DFT results

formula & space group & system & method & remark & result \\
\hline
(10$\bar{1}$0)-plane 180° domain wall of wz-GaN & - & the zigzag inversion boundary IDB*, at -2% biaxial strain across the polar axis & r²SCAN+rVV10 & this method missed its lab check & excess length normal to the domain wall 4 pm \\
wurtzite AlN & P63mc & C on Al's site, in its lowest form at each charge & DFT-r2SCAN & not checked against measurements & algebraically smallest eigenvalue of P$_{ij}$, the elastic dipole tensor, in the 0 charge state (positive if the crystal expands) -13.6 eV; intermediate principal elastic dipole component, charge 0 (sign convention: positive = expansive) -12.9 eV; largest principal value of the elastic dipole tensor in charge state 0 (positive for lattice expansion) 2.9 eV \\